beryllium chloride (Pn-3m)
functional: r²SCAN0
calculated energy gap: 8.92 eV